Computed values

formula & space group & system & method & remark & result \\
\hline
TlInF$_6$ & R-3, no. 148 & - & HSE06 & - & volume 16.9 Å³/atom \\
RbMnSe$_2$ & I-4m2, no. 119 & - & PET-OMat-S (machine-learned potential) & - & volume 28.9 Å³/atom \\
CoAl$_6$Ge$_2$ & P-6, no. 174 & - & PBEsol & doubtful: a label or description may not fit the structure that was computed & energy relative to the P-62m order with 50% unlike pairs 88.66 meV/atom \\
SrRu$_2$GeAs & Fmm2, no. 42 & Fmm2 order & LDA & - & density of states within about 0.4 eV of the Fermi level 0.476 states/eV per atom \\
SrCu$_2$SiS$_4$ & P-42c, no. 112 & at 3 GPa & r²SCAN & - & volume 20.3 Å³/atom \\
WIr$_2$Co & I4/mmm, no. 139 & spins parallel & LDA & doubtful & volume 13.2 Å³/atom \\
CaFeSb$_2$ & P4/nmm, no. 129 & at 3 GPa & PBEsol+DMFT & - & calculated band gap 0.00 eV \\
Hf$_2$SnS$_4$Se$_2$ & P3m1, no. 156 & -0.75% biaxial strain in the (0001) plane & HSE06+D3(BJ) & - & onset of strong absorption (10 per μm) 2.525 eV; reflectance at 589 nm 28.57 %; refractive index at 589 nm 3.296; extinction coefficient at 589 nm 0.027; refractive index at 193 nm 2.547; extinction coefficient at 193 nm 1.678 \\